Simulation summary

crystal  symmetry  theory  average bond length from In to its 2 closest atoms [angstrom]
GaIn3N2As2  Fmm2  PBEsol  2.256